DFT results

At the HISS level, Ni2In2SnSb (P-4m2) (constrained to the Au2In2SnSb lattice) shows a density of states within about 0.2 eV of the Fermi level of 0.397 states/eV per atom.

According to DFT-PBEsol, CsBiN (C2/m) (+2% (010) biaxial strain, out-of-plane dimension fixed) has a density of states within about 0.2 eV of the Fermi level of 0.574 states/eV per atom, an energy relative to the unstrained cell of 2.361 meV/atom and a mean in-plane stress, positive in tension of 0.486 GPa.

According to WC, Sc3Co2Ga (P4/mmm) (uniaxial [001] strain of -2.4%) has a density of states within about 0.2 eV of the Fermi level of 0.496 states/eV per atom, a spin polarisation near the Fermi level of 28.59 % and a largest spin moment on one atom of 0.664 μB.

At the DFT-HSE06 level, cobalt monosilicide (Pnma) (uniaxial [010] strain of -0.5%) shows a density of states within about 0.2 eV of the Fermi level of 0.158 states/eV per atom.

At the DFT (LDA) level, V2B3 (Cmcm) (under uniaxial strain of +3% in the [100] direction, other dimensions fixed) shows a density of states within about 0.2 eV of the Fermi level of 0.423 states/eV per atom.

According to DFT (LDA), ZrAuGa (P63mc) has a density of states within about 0.2 eV of the Fermi level of 0.304 states/eV per atom and an energy relative to the F-43m structure of -69.90 meV/atom.

At the DFT (LDA) level, Ag3Cu (I4/mmm) shows a density of states within about 0.2 eV of the Fermi level of 0.269 states/eV per atom and a mean Fermi velocity of 12.66 10⁵ m/s.

At the DFT (LDA) level, GaZn2Ge (R3m) shows a density of states within about 0.2 eV of the Fermi level of 0.352 states/eV per atom and a mean Fermi velocity of 11.52 10⁵ m/s.

At the DFT-r2SCAN level, dihafnium silicide (I4/mcm) (under uniaxial strain of +2% in the [110] direction, other dimensions fixed) shows a density of states within about 0.2 eV of the Fermi level of 0.333 states/eV per atom, an energy relative to the unstrained cell of 6.162 meV/atom and a uniaxial stress, positive in tension of 5.240 GPa.

According to DFT (LDA), Ti2VMoN2 (Imm2) (uniaxial [001] strain of -3%) has a density of states within about 0.2 eV of the Fermi level of 0.752 states/eV per atom.

At the MS0 level, Sc3As2S (Immm) (-1% (100) biaxial strain) (remark: doubtful: the average over energy may be far from the value at the Fermi level itself, and can even change the other way) shows a density of states within about 0.2 eV of the Fermi level of 0.277 states/eV per atom.

According to HISS, LaCo3Pd2 (Cmmm) (-3% uniaxial strain along [010]) (remark: doubtful: the cells may be in different spin or electronic states, so their differences needn't come from the stated change) has a density of states within about 0.2 eV of the Fermi level of 0.394 states/eV per atom, a spin polarisation near the Fermi level of -34.62 %, a largest spin moment on one atom of 2.254 μB, an energy relative to the unstrained cell of 7.142 meV/atom and a uniaxial stress, positive in tension of -1.577 GPa.

According to TPSS, dimanganese nitride (P63/mmc) (+3.6% (0001) biaxial strain, out-of-plane dimension fixed) has a density of states within about 0.2 eV of the Fermi level of 0.926 states/eV per atom, an energy relative to the unstrained cell of 47.50 meV/atom and a mean in-plane stress, positive in tension of 22.65 GPa.

According to optB86b-vdW, ZrV3C4 (Pmm2) (on the lattice of TiV3C4) has a density of states within about 0.2 eV of the Fermi level of 0.512 states/eV per atom.

At the PBEsol+SOC level, CrFeCoSi (F-43m) shows a density of states within about 0.2 eV of the Fermi level of 0.737 states/eV per atom, a largest spin moment on one atom of 1.583 μB and a largest orbital moment on one atom, in size of 0.027 μB.

According to LDA (VWN), Ti2CuGe (P4/mmm) has a density of states within about 0.2 eV of the Fermi level of 1.021 states/eV per atom and a mean Fermi velocity of 2.573 10⁵ m/s.